Calculated properties

At the r²SCAN level, an O atom (bonded to 2 Ga and 2 Zn; 3.57 Å from the defect) at an O vacancy (charge +2; the missing O was bonded to 2 Ga and 1 Zn; nearest metals Ga at 1.8 Å, Zn at 1.9 Å, Ga at 2.7 Å, Ga at 2.7 Å and Ga at 3.4 Å) in non-crystalline In–Ga–Zn oxide with [In]:[Ga]:[Zn] = 2:1:1 (remark: such values missed their lab check; a learned potential made the glass; the sign means little, as η is near 1) shows a ¹⁷O quadrupolar coupling constant C_Q of 2.33 MHz and a quadrupole asymmetry parameter η of 0.92.
According to RPBE//rev-vdW-DF2, the reaction H2O* → OH* + H* on Mo(321) precovered with 1.2 C6H6 per nm² (1.67 nm² cell) (remark: not checked against measurements) has a reaction energy with each species adsorbed separately of -1.49 eV.